Task: estimate the r²SCAN+rVV10 result for a gallium dopant on an iron site (site 1 of 2) in iron oxide (Fe3O4) (space group #38) (1/18 substitution) (remark: doubtful: it includes the strain energy of another functional's geometry).
Answer: energy of substitution -0.56 eV

Task: estimate the PET-MAD-S 1.6 (machine-learned potential) result for a magnesium dopant on an indium site in indium gallium aluminum arsenide (In2Ga2AlAs5) (space group #119) (1/6 substitution).
Answer: energy of substitution -0.14 eV

Task: estimate the DFT-HSE06 result for a germanium dopant on an antimony site (site 2 of 3) in Ga5Al2P4Sb3 (space group #8) (1/9 substitution) (remark: doubtful: it includes the strain energy of another functional's geometry).
Answer: energy of substitution 0.45 eV

Q: What does DFT-r2SCAN give for Bi substituting for Sn in Hf4NiSn (space group P4/mcc) (1 in 4)?
A: The energy of substitution is 0.69 eV.

Q: What does r²SCAN+D3(BJ) give for a gallium dopant on a boron site in Mo5B2P (space group #69) (1/8 substitution)?
A: The energy of substitution is 2.39 eV.

Q: What does MACE-MPA-0 (machine-learned potential) give for Zr substituting for Hf in Hf2Ti2Al3 (space group Cmmm) (1 in 8)?
A: The energy of substitution is -0.06 eV.

Q: What does DFT-PBEsol give for Pd substituting for Cu in stannite Cu2ZnGeSe4 (space group I-42m) (1 in 8)?
A: The energy of substitution is 0.60 eV.

Q: What does DFT-r2SCAN give for Ge substituting for In in Sc3InN4 (space group I4/mmm) (1 in 4) (remark: doubtful)?
A: The energy of substitution is 1.22 eV.

Task: estimate the SevenNet-l3i5 (machine-learned potential) result for a chlorine dopant on a selenium site (site 2 of 2) in Y5SbSe4 (space group #12) (1/20 substitution).
Answer: energy of substitution 0.98 eV

Task: estimate the SevenNet-0 (machine-learned potential) result for a phosphorus dopant on a selenium site (site 1 of 2) in Pb3SSe2 (space group #2) (1/8 substitution).
Answer: energy of substitution 1.43 eV

Task: estimate the DFT-PBEsol result for a copper dopant on an iron site (site 2 of 3) in Fe-Pt-Ni compound Fe3Pt4Ni (space group #51) (1/12 substitution).
Answer: energy of substitution 0.12 eV

Task: estimate the DFT-r2SCAN result for an iron dopant on a nickel site in nickel manganese oxide (Ni2Mn3O8) (space group #12) (1/8 substitution).
Answer: energy of substitution -0.62 eV

Task: estimate the DFT-HSE06 result for Sb substituting for Se (next to 1 Cd, 1 Mg and 2 Zn) in MgCdZn2Se4 (space group Cm) (1 in 16) (remark: doubtful: it includes the strain energy of another functional's geometry).
Answer: energy of substitution 2.89 eV

Q: What does mBEEF give for an arsenic dopant on a selenium site (site 2 of 9) in a sheet of HfSn4SSe9 (1/18 substitution) (remark: doubtful: it includes the strain energy of another functional's geometry)?
A: The energy of substitution is 2.21 eV.

Task: estimate the DFT-HSE06 result for an arsenic dopant on a sulfur site (site 3 of 3) in SrAg2GeS3Se (space group #1) (1/12 substitution) (remark: doubtful: it includes the strain energy of another functional's geometry).
Answer: energy of substitution 1.89 eV

Q: What does r²SCAN+D3(BJ) give for Rh substituting for S (site 1 of 3) in V5S8 (space group C2/m) (1 in 16) (remark: doubtful: it includes the strain energy of another functional's geometry)?
A: The energy of substitution is 3.02 eV.

Q: What does MACE-MPA-0 (machine-learned potential) give for a selenium dopant on an antimony site (next to 3 Cd and 1 Sb) in cadmium thallium antimonide (Cd3Tl2Sb3) (space group #2) (1/12 substitution)?
A: The energy of substitution is -0.55 eV.

Q: What does DFT-r2SCAN give for a tungsten dopant on a vanadium site in hafnium vanadium nitride (Hf2VN3) (space group #164) (1/4 substitution) (remark: doubtful)?
A: The energy of substitution is 2.31 eV.

Task: estimate the DFT-PBEsol result for an oxygen dopant on a chlorine site (10-fold site) in barium strontium chloride (BaSrCl4) (space group #166) (1/16 substitution).
Answer: energy of substitution 2.49 eV

Task: estimate the DFT-HSE06 result for a tungsten dopant on a niobium site in Ti-Nb-Mo compound TiNb2Mo (space group #225) (1/32 substitution).
Answer: energy of substitution -0.07 eV

Task: estimate the DFT (LDA) result for a sulfur dopant on a tellurium site in cesium lanthanum telluride (CsLaTe2) (space group #166) (1/14 substitution) (remark: doubtful: it includes the strain energy of another functional's geometry).
Answer: energy of substitution -0.81 eV

Q: What does SOGGA give for a nickel dopant on a palladium site in Mg-Pd-Zn compound Mg5PdZn2 (space group #69) (1/4 substitution)?
A: The energy of substitution is 1.45 eV.

Q: What does DFT-HSE06 give for a cobalt dopant on an iron site in δ-FeAl3Si2 (space group #60) (1/4 substitution)?
A: The energy of substitution is -0.82 eV.

Q: What does PET-MAD-S 1.6 (machine-learned potential) give for a molybdenum dopant on a tungsten site (next to 2 Se and 4 Te) in a sheet of W2SeTe3 (1/12 substitution)?
A: The energy of substitution is -0.56 eV.

Task: estimate the SOGGA result for a silicon dopant on a gallium site in Ir-Ga-Al compound IrGa4Al (space group #140) (1/16 substitution).
Answer: energy of substitution -0.20 eV

Q: What does r²SCAN+D3(BJ) give for a bromine dopant on a chlorine site (2-fold site) in H4CdCN2OCl2 (space group #2) (1/8 substitution)?
A: The energy of substitution is 0.35 eV.

Q: What does DFT-HSE06 give for a tin dopant on a titanium site (site 4 of 4) in hafnium titanium niobium nitride (HfTi4NbN6) (space group #6) (1/8 substitution)?
A: The energy of substitution is 6.88 eV.

Q: What does r²SCAN+SOC give for Rh substituting for Sn in stannite Cu2CdSnSe4 (space group I-42m) (1 in 4) (remark: doubtful: it includes the strain energy of another functional's geometry)?
A: The energy of substitution is 1.43 eV.

Q: What does OFR2 give for a rhenium dopant on a tin site in L12 Pt3Sn (1/8 substitution) (remark: doubtful: it includes the strain energy of another functional's geometry)?
A: The energy of substitution is 2.45 eV.

Task: estimate the DFT-HSE06 result for a phosphorus dopant on a nitrogen site (next to 2 Al, 1 Ga and 3 Sc) in scandium gallium aluminum nitride (Sc2Ga3AlN6) (space group #12) (1/18 substitution) (remark: doubtful: it includes the strain energy of another functional's geometry).
Answer: energy of substitution 3.91 eV

Task: estimate the MACE-MPA-0 (machine-learned potential) result for a gold dopant on an aluminum site in chalcopyrite CuAlS2 (1/8 substitution).
Answer: energy of substitution 3.24 eV

Task: estimate the rVV10 result for an iodine dopant on a sulfur site in GeS2 (space group #137) (1/16 substitution).
Answer: energy of substitution 0.99 eV